DFT results

When amorphous Si0.6Zr0.4O1.71N0.19 on 4H-SiC is calculated with DFT (r2SCAN) (remark: a learned potential made the glass), the density ρ of the insulating film is 3.388 g/cm^3 and the optical dielectric constant of the insulator is 3.120.

We ran DFT (r2SCAN) on amorphous Hf0.8Si0.2O2 on InGaAs2 (remark: a learned potential made the glass; this method failed its lab check) and found that its density ρ of the insulating film is 7.285 g/cm^3 and its optical dielectric constant of the insulator is 3.510.

We ran DFT (r2SCAN) on a film of a-Ti₀.₆Al₀.₄O₁.₈ on 1L MoS₂ (remark: a learned potential made the glass; this method failed its lab check) and found that its density ρ of the insulating film is 3.137 g/cm^3 and its optical dielectric constant of the insulator is 3.793.

When a film of a-Sn₀.₈Zr₀.₂O₂ on 4H-SiC is calculated with DFT (r2SCAN) (remark: a learned potential made the glass), the density ρ of the insulating film is 5.962 g/cm^3 and the optical dielectric constant of the insulator is 4.070.

When a film of a-Ta₀.₇Hf₀.₃O₂.₃₅ on GaN is calculated with DFT (r2SCAN) (remark: a learned potential made the glass), the density ρ of the insulating film is 7.261 g/cm^3 and the optical dielectric constant of the insulator is 3.925.

When a film of a-Ti₀.₆Y₀.₄O₁.₈ on GaN is calculated with DFT (r2SCAN) (remark: a learned potential made the glass), the density ρ of the insulating film is 4.267 g/cm^3 and the optical dielectric constant of the insulator is 4.415.

When a film of a-Zr₀.₇Ti₀.₃O₂ on GaP is calculated with DFT (r2SCAN) (remark: a learned potential made the glass; this method failed its lab check), the density ρ of the insulating film is 4.862 g/cm^3 and the optical dielectric constant of the insulator is 4.776.

We ran DFT (r2SCAN) on a film of a-Ga₀.₈La₀.₂O₁.₀₉N₀.₂₇ on GaN (remark: a learned potential made the glass) and found that its density ρ of the insulating film is 5.252 g/cm^3 and its optical dielectric constant of the insulator is 3.920.

We ran DFT (r2SCAN) on a film of a-Al₀.₅Si₀.₅O₁.₂₇N₀.₃₂ on 1L MoSe₂ (remark: a learned potential made the glass; this method failed its lab check) and found that its density ρ of the insulating film is 2.522 g/cm^3 and its optical dielectric constant of the insulator is 2.599.

We ran DFT (r2SCAN) on a film of a-Mg₀.₆Sc₀.₄O₀.₈₇N₀.₂₂ on GaN (remark: a learned potential made the glass) and found that its density ρ of the insulating film is 3.226 g/cm^3 and its optical dielectric constant of the insulator is 3.947.

When a film of a-Hf₀.₈Al₀.₂O₁.₃₈N₀.₃₅ on 1L WSe₂ is calculated with DFT (r2SCAN) (remark: a learned potential made the glass; this method failed its lab check), the density ρ of the insulating film is 8.332 g/cm^3 and the optical dielectric constant of the insulator is 4.436.

We ran DFT (r2SCAN) on a film of a-Zr₀.₉Ba₀.₁O₁.₃₈N₀.₃₅ on GaN (remark: a learned potential made the glass) and found that its density ρ of the insulating film is 5.201 g/cm^3 and its optical dielectric constant of the insulator is 4.758.

We ran DFT (r2SCAN) on amorphous La0.9Lu0.1O0.91N0.39 on GaP (remark: a learned potential made the glass; this method failed its lab check) and found that its density ρ of the insulating film is 6.116 g/cm^3 and its optical dielectric constant of the insulator is 4.983.

When a film of a-Lu₀.₉Hf₀.₁O₁.₅₅ on GaN is calculated with DFT (r2SCAN) (remark: a learned potential made the glass), the density ρ of the insulating film is 9.346 g/cm^3 and the optical dielectric constant of the insulator is 3.717.

We ran DFT (r2SCAN) on a film of a-Ga₀.₉Ca₀.₁O₁.₄₅ on GaN (remark: a learned potential made the glass) and found that its density ρ of the insulating film is 4.794 g/cm^3 and its optical dielectric constant of the insulator is 3.348.

When a film of a-Tb₂O₃ on Si is calculated with DFT (r2SCAN) (remark: a learned potential made the glass; this method failed its lab check), the density ρ of the insulating film is 7.695 g/cm^3 and the optical dielectric constant of the insulator is 3.812.

We ran DFT (r2SCAN) on a film of a-Tm₂O₃ on Si (remark: a learned potential made the glass; this method failed its lab check) and found that its density ρ of the insulating film is 8.942 g/cm^3 and its optical dielectric constant of the insulator is 3.737.

We ran DFT (r2SCAN) on amorphous Zr0.9Ta0.1O2.05 on Si (remark: a learned potential made the glass; this method failed its lab check) and found that its density ρ of the insulating film is 5.495 g/cm^3 and its optical dielectric constant of the insulator is 4.392.

We ran DFT (r2SCAN) on a film of a-Ta₂O₅ on 1L WS₂ (remark: a learned potential made the glass; this method failed its lab check) and found that its density ρ of the insulating film is 6.855 g/cm^3 and its optical dielectric constant of the insulator is 3.909.

We ran DFT (r2SCAN) on a film of a-Ga₀.₉Sc₀.₁O₁.₅ on GaN (remark: a learned potential made the glass) and found that its density ρ of the insulating film is 4.796 g/cm^3 and its optical dielectric constant of the insulator is 3.409.

We ran DFT (r2SCAN) on a film of a-Si₀.₈Al₀.₂O₀.₇₆N₀.₇₆ on 4H-SiC (remark: a learned potential made the glass) and found that its density ρ of the insulating film is 2.576 g/cm^3 and its optical dielectric constant of the insulator is 2.961.

When a film of a-Ta₀.₆Sc₀.₄O₂.₁ on 1L MoS₂ is calculated with DFT (r2SCAN) (remark: a learned potential made the glass; this method failed its lab check), the density ρ of the insulating film is 6.029 g/cm^3 and the optical dielectric constant of the insulator is 3.941.

When a film of a-Si₀.₆Sr₀.₄O₀.₉₇N₀.₄₂ on InGaSb₂ is calculated with DFT (r2SCAN) (remark: a learned potential made the glass; this method failed its lab check), the density ρ of the insulating film is 3.364 g/cm^3 and the optical dielectric constant of the insulator is 2.892.

When a film of a-Sn₀.₈Hf₀.₂O₂ on GaN is calculated with DFT (r2SCAN) (remark: a learned potential made the glass), the density ρ of the insulating film is 6.686 g/cm^3 and the optical dielectric constant of the insulator is 3.989.